Simulation summary

crystal	space group	theory	remark	ΔE<sub>mix</sub> vs. P-3 BaMg<sub>2</sub>P<sub>2</sub>O<sub>8</sub> and P-3 BaMg<sub>2</sub>N<sub>2</sub>O<sub>8</sub> [meV/atom]
BaMg<sub>2</sub>PNO<sub>8</sub>	P3	rSCAN	doubtful: the cell and its end members may not have kept one structure	16.93